Within r2SCAN+rVV10, VWS3Se (space group P3m1) is found to have a near-Fermi-level density of states (DOS, window half-width ≈ 0.2 eV) of 0.186 states/eV per atom, a spin polarization near the Fermi level of -61.40 % and a max. atomic spin moment ms of 0.965 Bohr magnetons.

Sb₄PO₄Cl (space group C2/m) was studied in SevenNet-l3i5 (machine-learned potential), where its incompressibility equals 42 GPa.